amorphous form of In<sub>2</sub>O<sub>3</sub>, O atom (bonded to 4 In; 3.70 Å from the defect) at interstitial H (charge -1; as a hydroxyl; nearest metals In at 2.5 Å, In at 2.6 Å, In at 2.6 Å, In at 2.7 Å and In at 3.0 Å); r²SCAN (remark: such values missed their lab check; a learned potential made the glass; it may ionize in a larger cell; metals trap two of the electrons, and in HSE06 such forms are almost never as stable as charge +1; includes a lasting rearrangement of the glass); ¹⁷O quadrupolar coupling constant C_Q: 2.93 MHz; η<sub>Q</sub>: 0.12